First-principles data

compound & symmetry & method & calculated band gap [eV] \\
\hline
MnFe3O5 & Cmcm & r2SCAN+U+rVV10 & 1.2 \\
triclinic YSc$_{17}$Ir$_6$O$_{36}$ & P1, no. 1 & r2SCANh & 3.5 \\